Simulation summary

At the r2SCAN+rVV10 level, Ni_W–H_ad complex in free-standing monolayer 2H-WSe2 shows a lowest-energy charge state for a mid-gap Fermi level of 0.00 e.
According to r2SCAN+rVV10, substitutional Zr on the S site in freestanding 2H-WS2 monolayer has a lowest-energy charge state for a mid-gap Fermi level of 0.00 e.
At the rev-vdW-DF2 level, a single Cl atom adsorbed on the Se side of free-standing 2H Janus WSSe monolayer shows a lowest-energy charge state for a mid-gap Fermi level of -1 e.
At the rev-vdW-DF2 level, C on N's site beside a vacancy of N in free-standing monolayer h-BN shows a lowest-energy charge state for a mid-gap Fermi level of 0.00 e.
At the HSE06 hybrid DFT level, Cl adatom on a freestanding 2H-WTe2 monolayer (remark: a further charge may be stable) shows a lowest-energy charge state for a mid-gap Fermi level of -1 e, a maximum stable charge state of 1 e and a lowest stable charge state of -1 e.